Simulation summary

Formula, Space group, System, Functional, Remark, Result, experimental value
MoMn₄OsZn₂C, "Pmmm, orthorhombic", -, r2SCAN, -, "largest local moment 3.12 μB; net magnetization 1.22 T; magnitude of the spin polarization at the Fermi level 17 %; lowest energy among non-FM spin configurations, referenced to FM 54.9 meV per magnetic atom", -
OsNbO₄, "P2₁2₁2, orthorhombic", -, r2SCAN, -, "largest local moment 0.43 μB; net magnetization 0.00 T; lowest energy among non-FM spin configurations, referenced to FM -31 meV per magnetic atom", -
Cs8CrO5(N3)3F, P1, -, r2SCAN+rVV10, -, B_0 15 GPa, -
Sr2AuCdSnBi, P3m1, -, r2SCAN+rVV10, -, formation energy -0.7 eV/atom, -
Mg₁₅Mo₄O₂₁, "P6₃/mcm, hexagonal", -, r2SCAN+U, -, "largest local moment 1.69 μB; net magnetization 0.00 T; lowest energy among non-FM spin configurations, referenced to FM -417 meV per magnetic atom", -
(130)-oriented NiPdO₃ surface, "Cmmm, orthorhombic", -, r2SCAN, perhaps lowered by a distortion, E_surf 1.5 J/m2, -
Ba₂ThGeO₆, "Fm-3m, cubic", -, r2SCAN, -, B_0 153 GPa, -
Ag₃GaSnO₅, "I4mm, tetragonal", -, r2SCAN+rVV10, -, formation energy -0.9 eV/atom, -
MnInSi, "P2₁, monoclinic", -, r2SCAN, -, formation energy -0.1 eV/atom, -
PdIn2SiSe6, P1, -, r2SCAN+rVV10, -, cell volume per atom 25 Å³ per atom, -
MgPo, F-43m, type: NiAs, r2SCAN+rVV10, -, relative energy of the NiAs-type structure 16 meV per atom, -
ScMn₃Si, "Pnma, orthorhombic", -, r2SCAN, -, cell volume per atom 16 Å³ per atom, -
W₂Fe₃Ge, "P6₃/mmc, hexagonal", -, r2SCAN+rVV10, -, magnetic moment per atom 1.2 μB per atom, -
Ca₅P₃, "C2/m, monoclinic", -, r2SCANh, -, calculated E_gap 0.3 eV, -
CoFe₃V₂O₁₀, "P1, triclinic", -, r2SCAN+U, -, mass per unit volume 4.49 g cm⁻³; energy relative to the most stable decomposition products 74 meV per atom, -
In2NbO5, Pbcn, -, r2SCAN, -, magnetic moment per atom 0.0 μB per atom, -
α-potassium nitrate, "Pnma, orthorhombic", -, r2SCAN+rVV10, -, mass per unit volume 2.26 g cm⁻³; energy relative to the most stable decomposition products 7 meV per atom; crystal binding energy relative to isolated atoms 3.96 eV/atom, "density = 2.11 g/cm³ (saltpeter, 283.8 K), cohesive energy = 1804.1 kJ/mol (enthalpy of atomisation at 298.15 K)"
NaCaCuCl₄, "Pnma, orthorhombic", -, r2SCAN, -, formation energy -1.9 eV/atom, -
NiPd₆Tl, "P4/mmm, tetragonal", -, r2SCAN, -, formation energy -0.1 eV/atom, -
Mn₂Pd, "Immm, orthorhombic", -, r2SCAN, -, mass per unit volume 8.12 g cm⁻³; energy relative to the most stable decomposition products 11 meV per atom; crystal binding energy relative to isolated atoms 3.87 eV/atom; DOS at the Fermi level 0.59 per eV per atom, -
KFe4Sb12, Im-3, -, r2SCAN, -, "largest local moment 1.67 μB; net magnetization 0.00 T; magnitude of the spin polarization at the Fermi level 0.00 %; lowest energy among non-FM spin configurations, referenced to FM -53 meV per magnetic atom", -
(100)-oriented PNF₂ surface, "Cmc2₁, orthorhombic", -, r2SCAN+rVV10, -, E_surf 0.1 J/m2, -
AuSbF₂, "C2, monoclinic", -, r2SCAN+rVV10, -, mass per unit volume 8.46 g cm⁻³; energy relative to the most stable decomposition products 42 meV per atom; crystal binding energy relative to isolated atoms 3.73 eV/atom; DOS at the Fermi level 0.11 per eV per atom, -
Zn₃In₂N₄, "P6₃/mmc, hexagonal", -, r2SCAN, -, cell volume per atom 14 Å³ per atom, -